{"compound": "the reaction Ru(EtCp)(dmpd)* → Ru(CH3C(CH)CHC(CH2)CH3)(EtCp)* + H* on Ru(0001) precovered with 7.5 NH per nm²", "system": "1.59 nm² cell, dmpd: 2,4-dimethylpentadienyl", "method": "optB88-vdW//rev-vdW-DF2", "remark": "the same calculation in rev-vdW-DF2 missed its lab check on clean surfaces' barriers; any barrier to entering the layer is left out", "apparent activation energy relative to the gas-phase reactant [eV]": -0.19}